| crystal | system | theory | remark | result |
|---|---|---|---|---|
| pristine Ru(0001) | reaction Ru(tmm)(CO)3 → Ru(tmm)(CO)2* + CO* (Ru(tmm)(CO)3 = tricarbonyl(trimethylenemethane)ruthenium) at a full inhibitor layer of trichloro(propyl)silane (bound by Si(nPr)Cl3 → SiC3H7Cl* + 2 Cl*; 1.3 per nm²), less one molecule per cell,, 1.57 nm² of surface per supercell | optB88-vdW//r2SCAN+rVV10 | not checked against measurements; the inhibitors move aside, over an unknown barrier | transition-state energy referenced to the reactants at infinite separation -3.20 eV; transition-state destabilization by the inhibitor (positive if raised), inhibited minus uninhibited surface at their respective best sites -0.05 eV; energy change of reaction from isolated reactants to adsorbed products -3.38 eV |
| a-SiO2 with a surface OH coverage of 4.1 per nm² | reaction O-H* + Ru(tmm)(CO)3 → O-Ru(CO)3(tmm·H)* (Ru(tmm)(CO)3 = tricarbonyl(trimethylenemethane)ruthenium) at a full inhibitor layer of CF3COOH (bound by CF3COOH + OH* → C2O2F3* + H2O; 3.4 per nm²), 1.45 nm² of surface per supercell | rev-vdW-DF2//r2SCAN+rVV10 | not checked against measurements; a higher saddle may lie on the way; from a constrained structure, not a true saddle; one patch of a glass that a learned potential made; the slab has a lower form | transition-state energy referenced to the reactants at infinite separation 1.51 eV; transition-state energy relative to the adsorbed state 2.02 eV; transition-state destabilization by the inhibitor (positive if raised), inhibited minus uninhibited surface at their respective best sites 1.28 eV |